Computed values

Calculations on a bilayer of BiTeBr (Te-Bi-Br from the bottom) on BiTeBr (Br-Bi-Te from the bottom) midway between AcB CaB and AcB AbC stacking (stacking listed bottom to top, anions in uppercase) with rev-vdW-DF2 (remark: not checked against measurements; sensitive to the choice of valence shells) yield an energy relative to AcB CaB stacking of 26.43 meV per unit cell and an interlayer distance between facing atomic planes of 3.287 Å.

Calculations on a bilayer of HfSSe (S-Hf-Se from the bottom) on HfSSe (Se-Hf-S from the bottom) with its upper layer shifted 5/12 of the cell's long diagonal from AcB BcA stacking (sites lettered from the bottom, anions in capitals, AcB CaB is at 1/3) with r²SCAN+rVV10 (remark: not checked against measurements) yield an energy relative to AcB CaB stacking of 6.87 meV per unit cell, an interlayer distance between facing atomic planes of 3.139 Å and an electrostatic potential difference (vacuum above minus vacuum below) of -10.5 mV.